DFT results

r²SCAN run on Zr6RuIn (R-3), neutral In self-interstitial, 32-atom supercell finished: density of states within about 0.4 eV of the Fermi level = 0.929 states/eV per atom
AM05 run on AuCu (Pmma) finished: density of states within about 0.4 eV of the Fermi level = 0.284 states/eV per atom
HISS run on HfTa5N6 (P-3m1), C substituting for N (site 3 of 3), 1 in every 24 substituted (remark: doubtful: the cell isn't fully relaxed) finished: density of states within about 0.4 eV of the Fermi level = 0.232 states/eV per atom
HSE12s run on Ca2Ni4ZnP3 (P-4m2), neutral P vacancy (5-fold site), 30-atom cell finished: density of states within about 0.4 eV of the Fermi level = 0.317 states/eV per atom
GGA-PBEsol run on SrCa8Pd6 (R-3) finished: density of states within about 0.4 eV of the Fermi level = 0.451 states/eV per atom, shear modulus (Hill average) = 18.87 GPa, Young's modulus (Hill average) = 49.49 GPa, elastic constant C11 = 66.03 GPa, elastic constant C12 = 31.71 GPa, elastic constant C13 = 32.88 GPa
GGA-PBEsol run on YGa2 (P6/mmm) finished: density of states within about 0.4 eV of the Fermi level = 0.441 states/eV per atom, shear modulus (Hill average) = 60.40 GPa, Young's modulus (Hill average) = 145.4 GPa, elastic constant C11 = 191.6 GPa, elastic constant C12 = 58.06 GPa, elastic constant C13 = 42.34 GPa
GGA-PBEsol run on Lu3HfN4 (Cmmm) finished: density of states within about 0.4 eV of the Fermi level = 0.144 states/eV per atom
vdW-DF3-opt1 run on fluorite-type PtAl2 (Fm-3m) finished: density of states within about 0.4 eV of the Fermi level = 0.388 states/eV per atom
r²SCAN run on CdCuBi4S8 (C2/m) finished: density of states within about 0.4 eV of the Fermi level = 0.270 states/eV per atom
r²SCAN run on IrO2 (iridium oxide) (P4_2/mnm) finished: density of states within about 0.4 eV of the Fermi level = 0.465 states/eV per atom
HISS run on SrHf14Si9 (P1), far configuration finished: density of states within about 0.4 eV of the Fermi level = 0.381 states/eV per atom
r²SCAN run on Ba2CaYTe4 (P2/m), neutral Ca-on-Y antisite, 32-atom cell finished: density of states within about 0.4 eV of the Fermi level = 0.275 states/eV per atom
r²SCAN+SOC run on Ca3Mg7Ag4 (C2/m), neutral Ca vacancy (14-fold site), 42-atom cell finished: density of states within about 0.4 eV of the Fermi level = 0.492 states/eV per atom
rVV10 run on rock-salt hafnium carbide, Cd substituting for Hf, 1 in every 16 substituted finished: density of states within about 0.4 eV of the Fermi level = 0.224 states/eV per atom
r²SCAN run on BaCo2S3 (Cmcm), Br substituting for S (4-fold site), 1 in every 12 substituted finished: density of states within about 0.4 eV of the Fermi level = 0.455 states/eV per atom, spin polarisation near the Fermi level = -11.58 %, net spin moment of the cell = 18.81 μB, largest spin moment on one atom = 2.116 μB
r²SCAN run on AuSn3 (C2) finished: density of states within about 0.4 eV of the Fermi level = 0.415 states/eV per atom
r²SCAN run on CaLaPd2As2 (P-3m1) finished: density of states within about 0.4 eV of the Fermi level = 0.314 states/eV per atom
LDA run on Mg15Sc (P-6m2) finished: density of states within about 0.4 eV of the Fermi level = 0.509 states/eV per atom
SCAN+rVV10 run on Ca2Cu4GeAs3 (P-4m2), neutral As vacancy defect (5-fold site), 30-atom supercell finished: density of states within about 0.4 eV of the Fermi level = 0.298 states/eV per atom
SOGGA run on Co2AgAl2 (R3m), Pb substituting for Al (next to 3 Ag, 6 Al and 3 Co), 1 in 14 finished: density of states within about 0.4 eV of the Fermi level = 0.825 states/eV per atom, spin polarisation near the Fermi level = -40.58 %, net spin moment of the cell = 13.12 μB, largest spin moment on one atom = 1.622 μB
r²SCAN run on Ir2RhAl8 (Immm) finished: density of states within about 0.4 eV of the Fermi level = 0.242 states/eV per atom
r²SCAN+rVV10 run on Sc4Ru7Ge6 (Im-3m), Mn substituting for Ru (6-fold site), 1 in 14 finished: density of states within about 0.4 eV of the Fermi level = 0.667 states/eV per atom, spin polarisation near the Fermi level = 3.86 %, largest spin moment on one atom = 3.125 μB
GGA-PBEsol run on TiGaAl (I4_1/amd) finished: density of states within about 0.4 eV of the Fermi level = 0.445 states/eV per atom
r²SCAN run on HfZrV4 (F-43m) finished: density of states within about 0.4 eV of the Fermi level = 2.018 states/eV per atom